Computed values

Calculations on Cd$_4$MnS$_5$ (R3m, rhombohedral) ((0001)-plane biaxial strain: -3%, cell clamped out of plane) with DFT (LDA) (remark: doubtful) yield a longest distance from S to its first shell of neighbours of 2.453 Å.
With HSE06@PBE, we obtain for HfZrO4 (P-4m2) (at 8 GPa) a calculated smallest direct gap of 6.449 eV.